Computed values

am-HfO2 with a surface F concentration of 6.7 at./nm², surface Hf atom (bonded to 6 O, and to O of the adsorbate; 4.0 Å below the adsorbate-free surface's top heavy atom) beside intact adsorbed acetylacetone (enol), at a coverage of 0.84/nm² | HSE06 ΔSCF on r2SCAN+rVV10 geometries (remark: its lab check passed, but had no case like this; one small patch, and a learned potential made the glass; the surface is metastable, as it has a lower form; less sure for a transition metal in a compound) | binding energy offset of the hafnium 4f7/2 photoemission peak from the substrate's own peak 0.04 eV